DFT results

BaPbTa2O6 [P4/mmm], +1% biaxial strain in the (001) plane / MS2 / N(E) within ~0.2 eV of E_F: 0.348 states/eV per atom
Pd4Co3Sn2 [C2/m] / HISS / N(E) within ~0.2 eV of E_F: 0.240 states/eV per atom / spin polarization around the Fermi energy: -9.22 % / maximum site-projected spin moment: 2.496 μ_B
SrVNiAs2 [I-4m2] / rMS-RPBEl / N(E) within ~0.2 eV of E_F: 0.421 states/eV per atom / spin polarization around the Fermi energy: 38.58 % / maximum site-projected spin moment: 1.462 μ_B
NiAl7 [I4/mmm] / WC (remark: doubtful) / N(E) within ~0.2 eV of E_F: 0.321 states/eV per atom
ZrNbSe2Te2 [P-3m1], on the lattice of ZrTiSe2Te2 / OFR2 / N(E) within ~0.2 eV of E_F: 0.630 states/eV per atom
Al2GaP2As [I4mm], +1.5% biaxial strain in the (110) plane, other dimensions held / HSE06 / N(E) within ~0.2 eV of E_F: 0.325 states/eV per atom
Pt2Ni3Pb4 [P3m1], at 3 GPa / r2SCAN+SOC / N(E) within ~0.2 eV of E_F: 0.494 states/eV per atom
NiAg2Sn3 [P3m1] / optPBE-vdW / N(E) within ~0.2 eV of E_F: 0.547 states/eV per atom